{"compound": "silicon carbide", "space_group": "F-43m", "system": "recoiling C atom, E_PKA = 24.8 eV, one run, T = 0 K, 184 atoms, CN = 4 (Si), initial velocity ≈3° off [110] and 33° off the PKA→bonded neighbor vector, impact parameter b = 0.2 Å to C 3.1 Å ahead", "method": "r2SCAN molecular dynamics", "remark": "may depend on what counts as a vacant site", "final number of carbon vacancies (V_C)": 0.00, "final number of silicon vacancies (V_Si)": 0.00}